[DFT (r2SCAN)] BaSr3 (Fm-3m, cubic), Ba_Sr^× defect (next to 4 Ba and 4 Sr), 32 atoms per supercell: density of states within about 0.4 eV of the Fermi level = 1.403 states/eV per atom
[PW91] pyrite-type OsS2 (Pa-3), Cl substituting for S, 1 in 32 (remark: doubtful: the average over energy may be far from the value at the Fermi level itself, and can even change the other way): density of states within about 0.4 eV of the Fermi level = 0.056 states/eV per atom
[DFT-PBE] TiTaSi4 (P2/c): density of states within about 0.4 eV of the Fermi level = 0.286 states/eV per atom
[DFT-PBE] HfNb2Mo3N6 (P-6m2, hexagonal): density of states within about 0.4 eV of the Fermi level = 0.466 states/eV per atom
[MS2] Cd3SSe2 (P-3m1), Sb substituting for S, 1 in 4 (remark: doubtful: the average over energy may be far from the value at the Fermi level itself, and can even change the other way): density of states within about 0.4 eV of the Fermi level = 0.248 states/eV per atom
[DFT-PBE] HfZrTi2Si4 (Pm, monoclinic), In_Si defect (site 3 of 4), 25% In-doped: density of states within about 0.4 eV of the Fermi level = 0.513 states/eV per atom
[DFT-PBE] cubic Nb3Sn, Nb_Sn^× defect, 32 atoms per supercell (remark: doubtful: the average over energy may be far from the value at the Fermi level itself, and can even change the other way): density of states within about 0.4 eV of the Fermi level = 0.979 states/eV per atom
[DFT (r2SCAN)] TaMo3 (R-3m, rhombohedral), V_Ta^× defect, 32 atoms per supercell: density of states within about 0.4 eV of the Fermi level = 0.610 states/eV per atom
[TPSS] HfZr2TiN4 (P2/m, monoclinic), Cl_N defect (next to 2 Hf, 1 Ti and 3 Zr), 1 in every 16 substituted: density of states within about 0.4 eV of the Fermi level = 0.357 states/eV per atom
[DFT (r2SCAN)] ThCr2Si2-type YIr2Si2, V_Y^× defect, 25 atoms per supercell: density of states within about 0.4 eV of the Fermi level = 0.313 states/eV per atom
[DFT-PBE] Si5C (Imm2, orthorhombic), B_C defect, 20% B-doped: density of states within about 0.4 eV of the Fermi level = 0.083 states/eV per atom
[DFT (r2SCAN)] Ba2SnGe5 (Amm2, orthorhombic): density of states within about 0.4 eV of the Fermi level = 0.303 states/eV per atom
[DFT-PBE] NbMoCN (P3m1, trigonal), Nb_Mo^× defect, 36 atoms per supercell: density of states within about 0.4 eV of the Fermi level = 0.345 states/eV per atom
[DFT (LDA)] MoPt3SSe4Te3 (Pm): density of states within about 0.4 eV of the Fermi level = 0.616 states/eV per atom
[DFT-PBE] HfZrCu2Si4 (P4mm, tetragonal) (remark: doubtful): density of states within about 0.4 eV of the Fermi level = 0.349 states/eV per atom
[rVV10] CaMnSi (P4/nmm, tetragonal), Al_Si defect, 25% Al-doped: density of states within about 0.4 eV of the Fermi level = 0.765 states/eV per atom, spin polarisation near the Fermi level = -26.20 %, net spin moment of the cell = 7.943 μB, largest spin moment on one atom = 1.998 μB
[GFN1-xTB (tight binding)] TiS2 (P-3m1), neutral H interstitial, 27-atom cell (remark: doubtful: it relaxed to a cell whose proportions differ from the given one's by over 8%): density of states within about 0.4 eV of the Fermi level = 0.555 states/eV per atom
[DFT-PBE] HfZrTi2N4 (I-4m2, tetragonal): density of states within about 0.4 eV of the Fermi level = 0.411 states/eV per atom
[DFT-PBEsol] Ti3Cr2N5 (C2/m, monoclinic): density of states within about 0.4 eV of the Fermi level = 0.397 states/eV per atom, spin polarisation near the Fermi level = -15.25 %, largest spin moment on one atom = 1.780 μB
[DFT (r2SCAN)] C15 ZrV2 (Fd-3m), neutral Zr-on-V antisite, 24-atom cell: density of states within about 0.4 eV of the Fermi level = 1.619 states/eV per atom
[DFT-PBE] D022 ZrAl3 (I4/mmm), Cd substituting for Al (site 2 of 2), 1 in 27: density of states within about 0.4 eV of the Fermi level = 0.398 states/eV per atom
[DFT (LDA)] Rb2WCl6 (Fm-3m), neutral W vacancy, 36-atom cell (remark: doubtful): density of states within about 0.4 eV of the Fermi level = 0.500 states/eV per atom
[DFT (LDA)] CuInSnO4 (Imma), neutral In-on-Cu antisite, 28-atom cell: density of states within about 0.4 eV of the Fermi level = 0.199 states/eV per atom, net spin moment of the cell = 0.000 μB, largest spin moment on one atom = 0.000 μB
[DFT (r2SCAN)] SnSi3C2Ge2 (Pmm2, orthorhombic), +3% biaxial strain in the (001) plane, indexed on the ordered cell: density of states within about 0.4 eV of the Fermi level = 0.214 states/eV per atom